Crystal  Case  Theory  Remark  Equilibrium charge state for any Fermi level position in the Si gap [e]
N dangling bond (backed by two Si) with Se in place of the N near the interface of nitrided SiO2 on Si(001)  2.0 Å into the amorphous SiO2 from interface 2  r2SCAN  one site in one model; shallow levels aren't counted  0.00
a Si dangling bond (backed by three Si) with added Cl near the interface of HfO2 on Si(001)  0.6 Å into the Si from interface 1, the upper (001) face of Si against HfO2  HSE06  one site in one model; shallow levels aren't counted; a lower structure may be missing  0.00
a Si dangling bond (backed by two Si and one O) with added H near the interface of Al2O3 on Si(001)  0.6 Å into the Si from interface 2, the lower (001) face of Si against Al2O3  HSE06  one site in one model; shallow levels aren't counted; a lower structure may be missing  0.00
regular Si atom (as a self-trapping site) near the interface of HfO2/SiO2 on Si(001)  0.9 Å into the amorphous SiO2 from interface 3, the second interface of SiO2 with HfO2, at a site bonded to 4 O  HISS  one site in one model; shallow levels aren't counted  0.00
interstitial hydrogen near the interface between Si₃N₄ and Si(001)  1.6 Å into the Si from interface 2, bonded to 2 Si at charge +1, bonded to 1 Si at charge -1  HISS  one site in one model; shallow levels aren't counted  1
interstitial O near the interface of Si4O5N2 on Si(001)  1.0 Å into the Si from interface 2, bonded to 2 Si at charge 0  TASK  one site in one model; shallow levels aren't counted  0.00
interstitial hydrogen near the interface between Si₂N₂O and Si(001)  4.5 Å into the amorphous Si2N2O from interface 2, bonded to 1 N at charge +1, bonded to 2 Si at charge -1  TASK  one site in one model; shallow levels aren't counted; its depth differs with its charge  1